GGA-PBEsol predicts that Zn2IBr3 [P-4m2] has an electronic DOS in a window of about ±0.2 eV centered on the Fermi energy of 0.180 states/eV per atom.